Simulation summary

According to RPBE ΔSCF on r²SCAN+rVV10 geometries, a surface Cu atom (bonded to H and 9 Cu; level with the adsorbate-free surface's top heavy atom; one of 4 alike) beside reacted GeH2 (split into Ge (on Cu) and 2 × H (on Cu)) on bare Cu(111) slab (coverage 1.14 × 10¹⁴ cm⁻²) (remark: its lab check passed, but had no case like this; other products may be lower) has a core-level Cu 2p3/2 binding energy (from the Fermi level, calibrated to one measured line) of 932.70 eV and a core-level Cu 2p3/2 binding-energy shift (relative to the substrate's own line) of -0.11 eV.